DFT results

Calculations on Al substituting for B in a sheet of BSb (1 in 16) with PBE yield a lattice constant a of 3.730 Å, a height between the outermost atoms of 2.318 Å, a mean distance from the doped site to its 3 nearest neighbours of 2.596 Å and a change in area per atom of -0.488 %. Calculations on a Ga substitutional on Ge in ordered Ge<sub>0.5</sub>Si<sub>0.5</sub>O<sub>2</sub> (space group I-4) (1 out of 5) with PBE yield a lattice constant a of 5.049 Å, a lattice constant c of 7.606 Å, a mean distance from the doped site to its 4 nearest neighbours of 1.839 Å and a change in volume per atom of 2.344 %. With PBEsol, we obtain for PdSeS (space group Pca2<sub>1</sub>) a lattice constant a of 5.719 Å, a lattice constant b of 5.633 Å and a lattice constant c of 7.337 Å. Calculations on a C substitutional on Ge (site 4 of 4) in GeSi<sub>2</sub> (space group Cm) (1 out of 12) with PBE yield a lattice constant a of 14.43 Å, a lattice constant b of 3.872 Å, a lattice constant c of 9.259 Å, a mean distance from the doped site to its 4 nearest neighbours of 2.023 Å and a change in volume per atom of -3.740 %. Calculations on ZrSn<sub>3</sub>Se<sub>8</sub> (space group P-3m1) with r2SCAN+D3(BJ) yield a lattice constant a of 7.648 Å, a lattice constant c of 6.211 Å, a density of 5.696 g/cm³, a mean distance to the nearest neighbour of 2.707 Å and a mean spacing of the layers of 6.211 Å. With PBEsol, we obtain for N substituting for O (site 3 of 3) in SiO2 (space group Ima2) (6.25% N) a lattice constant a of 9.951 Å, a lattice constant b of 8.605 Å, a lattice constant c of 5.139 Å, a mean distance from the doped site to its 2 nearest neighbours of 1.698 Å and a change in volume per atom of 0.679 %. With LDA, we obtain for Ga<sub>3</sub>NAs<sub>2</sub> (space group P3m1) a lattice constant a of 3.711 Å, a lattice constant c of 9.185 Å, a density of 5.656 g/cm³, a mean distance to the nearest neighbour of 2.183 Å and a shortest distance between two atoms of 1.926 Å. With PBE+D3(BJ), we obtain for rhombohedral SbI<sub>3</sub> (biaxially strained by -0.5% in the (0001) plane) a lattice constant a of 7.356 Å and a lattice constant c of 20.57 Å. Experimentally, unstrained SbI3 (BiI3 type, R-3) has a = 7.466 Å. Calculations on Ba substituting for Cs in Cs2ZrI6 (space group Fm-3m) (12.5% Ba) with PBEsol yield a lattice constant a of 11.52 Å and a change in volume per atom of -0.452 %. Calculations on Li<sub>3</sub>Ag<sub>3</sub>Sn<sub>2</sub> (space group Pmmm) with PBEsol yield a lattice constant a of 4.139 Å, a lattice constant b of 4.239 Å and a lattice constant c of 7.965 Å. With PBE+D3(BJ), we obtain for Te substituting for S in In2SeS (space group R3m) (1 in 7) a lattice constant a of 3.983 Å, a lattice constant c of 24.96 Å, a mean distance from the doped site to its 3 nearest neighbours of 2.825 Å and a change in volume per atom of 2.826 %. Calculations on a Na substitutional on Ba in BaTiO<sub>3</sub> (space group Amm2) (1-in-6 doping, with +1% equibiaxial strain parallel to (001)) with LDA yield a lattice constant a of 3.974 Å, a lattice constant b of 5.662 Å, a lattice constant c of 5.531 Å, a mean distance from the doped site to its 12 nearest neighbours of 2.816 Å and a change in volume per atom of -0.985 %. With PBEsol, we obtain for Cl substituting for Te (site 6 of 6) in MgCd3Zn2Te6 (space group P3m1) (1 in 18) a lattice constant a of 4.491 Å, a lattice constant c of 22.10 Å, a mean distance from the doped site to its 4 nearest neighbours of 2.914 Å and a change in volume per atom of 0.647 %. Calculations on a Si substitutional on Ir in rutile-type IrO<sub>2</sub> (1 out of 8) with r2SCAN yield a lattice constant a of 4.480 Å, a lattice constant c of 3.112 Å, a mean distance from the doped site to its 6 nearest neighbours of 1.826 Å and a change in volume per atom of -3.223 %. Calculations on TiPd<sub>2</sub>Zn (space group P4/mmm) with PBEsol yield a lattice constant a of 3.218 Å and a lattice constant c of 5.616 Å. Calculations on a Fe substitutional on Ni in PtNiCuAl<sub>3</sub> (space group R3m) (1 out of 4) with r2SCAN yield a lattice constant a of 4.060 Å, a lattice constant c of 20.06 Å, a mean distance from the doped site to its 10 nearest neighbours of 2.733 Å and a change in volume per atom of 0.793 %.